Calculated properties

According to r2SCAN, orthorhombic B4Ir2Ti (Immm) has a density of states within about 0.2 eV of the Fermi level of 0.270 states/eV per atom. At the PBEsol level, tetragonal AgMgY2 (P4/mmm) shows a density of states within about 0.2 eV of the Fermi level of 0.984 states/eV per atom and a mean Fermi velocity of 2.530 10⁵ m/s. At the WC level, L12 TiCo3 (Pm-3m) (-1.5% biaxial strain in the (110) plane) shows a density of states within about 0.2 eV of the Fermi level of 1.365 states/eV per atom, a mean Fermi velocity of 2.359 10⁵ m/s and a largest spin moment on one atom of 0.000 μB. At the LDA level, tetragonal CuPt5 (P4/mmm) shows a density of states within about 0.2 eV of the Fermi level of 1.585 states/eV per atom. At the HSE06 level, rhombohedral As3BIn4P2 (R3m) shows a density of states within about 0.2 eV of the Fermi level of 0.027 states/eV per atom. According to LDA, 1T-vanadium ditelluride (+3% biaxial strain in the (0001) plane) has a density of states within about 0.2 eV of the Fermi level of 0.848 states/eV per atom, a mean Fermi velocity of 2.781 10⁵ m/s, a spin polarisation near the Fermi level of 0.67 % and a largest spin moment on one atom of 0.429 μB. At the LDA level, orthorhombic RhTa (Pmma) shows a density of states within about 0.2 eV of the Fermi level of 0.932 states/eV per atom and a mean Fermi velocity of 4.233 10⁵ m/s. According to PBEsol, cubic CoMgMnPt (F-43m) (on the lattice of MgMnRhPt) has a density of states within about 0.2 eV of the Fermi level of 0.724 states/eV per atom, a mean Fermi velocity of 2.269 10⁵ m/s, a spin polarisation near the Fermi level of -4.50 %, a shear modulus (Hill average) of 50.39 GPa, a Young's modulus (Hill average) of 130.1 GPa and an elastic constant C11 of 137.0 GPa.